DFT-r2SCAN run on Mo3Si4 (space group I4/mmm), dilute In dopant finished: dissolution energy of indium = 1.80 eV, heat of solution of indium at its solubility limit = 1.80 eV, relaxation volume of the In solute = 8.4 Å³
DFT-r2SCAN run on CoRu (space group Pmma), dilute In dopant finished: dissolution energy of indium = 0.57 eV, heat of solution of indium at its solubility limit = 0.89 eV, relaxation volume of the In solute = 6.2 Å³
DFT-r2SCAN run on Ta2Mo2C3 (space group C2/m), dilute In dopant finished: dissolution energy of indium = 2.86 eV, heat of solution of indium at its solubility limit = 2.92 eV, relaxation volume of the In solute = 4.3 Å³
DFT-r2SCAN run on Zr2TiN (space group Immm), dilute In solute finished: dissolution energy of indium = 1.38 eV, heat of solution of indium at its solubility limit = 2.56 eV, relaxation volume of the In solute = -0.9 Å³
DFT-r2SCAN run on GaTi3N2 (space group P63/mmc), dilute In dopant finished: dissolution energy of indium = -0.10 eV, heat of solution of indium at its solubility limit = 0.19 eV, relaxation volume of the In solute = 4.9 Å³